DFT results

AM05 predicts that Al₇N₃Sb₄ (R3) has a hole conductivity effective mass (directional harmonic mean) of 0.859 mₑ. rVV10 predicts that AsSI (P2₁/m) has a hole conductivity effective mass (directional harmonic mean) of 0.628 mₑ. SCAN gives AuCs₂F (R3̄m) (remark: doubtful) a hole conductivity effective mass (directional harmonic mean) of 3.030 mₑ. r²SCAN predicts that Al₆InP₇ (Imm2) has a hole conductivity effective mass (directional harmonic mean) of 0.454 mₑ.